Task: estimate the r2SCAN meta-GGA result for the nitrogen–boron complex (Nᵢ–B_{Ga}) in wurtzite gallium nitride (charge +3, Cs symmetry, local vibrational mode: the 13th highest of 13, in a phonon gap) (remark: its lab check passed, but had no case like this).
Answer: isotope shift of the harmonic wavenumber (¹⁰B in place of ¹¹B at the defect's B) 1.0 cm-1